Calculated properties

r²SCAN run on SrCaMg2In2 [P-3m1] finished: bulk modulus = 33 GPa
r2SCAN+rVV10 run on Rb4P2Se9 [C2/c] finished: bulk modulus = 16 GPa
r²SCAN run on tetragonal Ga₂LaNb₂ [I4/mmm] finished: bulk modulus = 104 GPa
r²SCAN run on tetragonal Fe₂GaRh₄Zn [P4/mmm] finished: bulk modulus = 217 GPa